When outward migration of carbon at the Ir(211) stepped surface (from the preferred subsurface site in the top 2.15 Å to the preferred adsorption site, at 1.4 C atoms per nm²) is calculated with rev-vdW-DF2, the overall barrier (without zero-point energy) is 0.05 eV, the zero-point correction to the barrier is -0.02 eV and the rate prefactor (300 °C) is 6.3e+12 s⁻¹.

We ran ωB97M-V//r2SCAN+rVV10 on the reaction O-SiMe2(NMe2)* + OH → O-SiMe(NMe2)(CH2)* + H2O (hydrogen abstraction by a radical; following O-H* + SiMe2(NMe2)2 → O-SiMe2(NMe2)* + HNMe2; the grafted Si is bonded to one O of the surface) on α-cristobalite SiO2(101) with 4.9 single silanols per nm² (1.63 nm² cell) (remark: not checked against measurements; no saddle was found) and found that its overall barrier (largest rise from any state to a later one, desorption included) is 0.14 eV.